- BaCuSeF [#129]: PBE0 theoretical smallest direct gap 3.188 eV [expt.: band gap = 3.0 eV (P4/nmm, 298 K, bulk, undoped)]